DFT results

compound  case  method  remark  result
non-crystalline InGaZnO4  In atom (bonded to 5 O; to 6 O without the defect; 2.43 Å from the defect) at an O vacancy (charge +2; the missing O was bonded to 2 In and 2 Zn; nearest metals Zn at 2.2 Å, In at 2.4 Å, In at 2.4 Å, Ga at 3.0 Å and Zn at 3.5 Å)  r²SCAN  not checked against measurements; a learned potential made the glass; includes a lasting rearrangement of the glass; without the cell's charged background, about 0.2 eV higher per unit of positive charge; with the core hole its sign may differ  initial-state In 1s binding-energy shift (relative to its element's mean in the defect-free film) -0.01 eV; initial-state In 1s binding-energy shift (relative to the same atom without the defect) 0.27 eV
C substituting for S in free-standing monolayer 1T-PtS2  -  dielectric-dependent range-separated hybrid r2SCAN  such values missed their lab check  transition level above valence band (+1/0) 0.24 eV; transition level below conduction band (+1/0) 2.92 eV; transition level relative to the vacuum level (+1/0) -7.03 eV; transition level above valence band (0/-1) 2.49 eV; transition level below conduction band (0/-1) 0.67 eV; transition level relative to the vacuum level (0/-1) -4.77 eV
gas-phase dissociative electron attachment e⁻ + Hf(CH2SiMe3)Cl3 → Hf(CH2SiMe3)Cl2⁻ + Cl  -  ωB97M-V//ωB97X-D3(BJ)  not checked against measurements  thermochemical threshold energy at 0 K 4.30 eV
beta-trisilicon tetranitride  interstitial nitrogen (N_i), charge +2, spin 1/2, about Cs symmetry, nucleus: N with 1 N at 1.17 Å and 2 Si at 1.94 Å, part of the defect, 1.17 Å from the atom with the most spin  HSE06  -  isotropic ¹⁴N hyperfine coupling a -7.67 MHz; axial ¹⁴N hyperfine coupling b (A∥ = a + 2b) 10.0 MHz; quadrupole coupling eQVzz/h of ¹⁴N 3.28 MHz; field-gradient asymmetry η 0.30; net spin on the atom (in its Voronoi cell) 0.121 electrons; net s spin on the atom (in its PAW sphere) -0.002 electrons
amorphous In-Ga-Zn-O (In:Ga:Zn = 5:1:3)  defect-free, quenched sample 1  LAK ΔSCF on r2SCAN geometries  such values missed their lab check; a learned potential made the glass  change in the mean binding-energy difference O 1s less In 3d (relative to crystalline In2O3) -0.05 eV; change in the mean binding-energy difference O 1s less Ga 2p (relative to crystalline β-Ga2O3) -0.57 eV; change in the mean binding-energy difference O 1s less Zn 2p (relative to crystalline ZnO) -0.52 eV
the gas-phase dissociation InMe2(NH3) → InMe2 + NH3  -  PBE0-D3(BJ)//ωB97X-D3(BJ)  not checked against measurements  bond dissociation energy at 0 K 0.49 eV
amorphous Al2O3 with 7.2 OH/nm²  reaction SiPh(OMe)3 → SiPh(OMe)2* + OMe* (SiPh(OMe)3 = trimethoxy(phenyl)silane), 2.22 nm² cell, gas at 10 Pa  transition-state theory on HSE06-D3(BJ)//r2SCAN+rVV10  r2SCAN+rVV10 missed its lab check on sticking probabilities; a product has no bond to the surface, and might desorb; one patch of a glass that a learned potential made; the product can fall back, so it assumes a further step that takes 1 s; the slab has a lower form; with estimated vibrations  log10 of the net rate per site in s⁻¹, ignoring competing reactions (150 °C) -5.6; log10 of the net rate per site in s⁻¹, ignoring competing reactions (250 °C) -6.1; log10 of the net rate per site in s⁻¹, ignoring competing reactions (350 °C) -7.8; log10 of the net rate per site in s⁻¹, ignoring competing reactions (450 °C) -9.0
gaseous Rh(CO)(NH3)  name: ammine(carbonyl)rhodium  ωB97M-V//ωB97X-D3(BJ)  not checked against measurements  vertical ionization energy 6.94 eV